α-In<sub>2</sub>Se<sub>3</sub> bilayer with outward-facing fourfold-coordinated sides along the AbBcA BaCcB → AbBcA CbAaC sliding path, anion sites in capitals, lowest plane first, at a biaxial strain of -2%
functional: optB86b-vdW
remark: not checked against measurements; a layer's own planes slip at some shifts, so it may keep its form only by symmetry; sensitive to the choice of valence shells
shear domain wall energy γ<sub>DW</sub> from the Frenkel-Kontorova model: 0.645 eV/nm
Frenkel-Kontorova tensile soliton energy: 1.224 eV/nm
tensile domain-wall width w from the Frenkel-Kontorova (FK) model: 6.32 nm

untwisted (0°) bilayer InSe under in-plane interlayer translation from AbbA BccB to AbbA CaaC, anion sites in capitals, lowest plane first, at a biaxial strain of +1%
functional: optB86b-vdW
remark: not checked against measurements; sensitive to the choice of valence shells
shear domain wall energy γ<sub>DW</sub> from the Frenkel-Kontorova model: 0.652 eV/nm
Frenkel-Kontorova tensile soliton energy: 1.067 eV/nm
tensile domain-wall width w from the Frenkel-Kontorova (FK) model: 5.32 nm

R-stacked bilayer H-MoTe<sub>2</sub> along the AbA BcB → AbA CaC sliding path, anion sites in capitals, lowest plane first, at a biaxial strain of +2%
functional: rev-vdW-DF2
remark: not checked against measurements; sensitive to the choice of valence shells
shear domain wall energy γ<sub>DW</sub> from the Frenkel-Kontorova model: 0.888 eV/nm
Frenkel-Kontorova tensile soliton energy: 1.436 eV/nm
tensile domain-wall width w from the Frenkel-Kontorova (FK) model: 4.76 nm

a parallel bilayer of BN sliding from Ab Bc to Ab Ca stacking, at -4% biaxial strain, sites lettered from the bottom, anions in capitals
functional: rev-vdW-DF2
remark: not checked against measurements; sensitive to the choice of valence shells
shear domain wall energy γ<sub>DW</sub> from the Frenkel-Kontorova model: 0.677 eV/nm
Frenkel-Kontorova tensile soliton energy: 1.168 eV/nm
tensile domain-wall width w from the Frenkel-Kontorova (FK) model: 12.66 nm

parallel bilayer WS<sub>2</sub> on the sliding pathway with initial state AbA BcB and final state AbA CaC, under 0.5 GPa of vertical compressive stress, atomic planes lettered upward, capitals mark anions
functional: r2SCAN+rVV10
remark: not checked against measurements
shear domain wall energy γ<sub>DW</sub> from the Frenkel-Kontorova model: 1.047 eV/nm
Frenkel-Kontorova tensile soliton energy: 1.679 eV/nm
tensile domain-wall width w from the Frenkel-Kontorova (FK) model: 6.62 nm

a parallel bilayer of MoS2 sliding from AbA BcB to AbA CaC stacking, at +1% biaxial strain, sites lettered from the bottom, anions in capitals
functional: rev-vdW-DF2
remark: not checked against measurements; sensitive to the choice of valence shells
shear domain wall energy γ<sub>DW</sub> from the Frenkel-Kontorova model: 0.944 eV/nm
Frenkel-Kontorova tensile soliton energy: 1.528 eV/nm
tensile domain-wall width w from the Frenkel-Kontorova (FK) model: 5.97 nm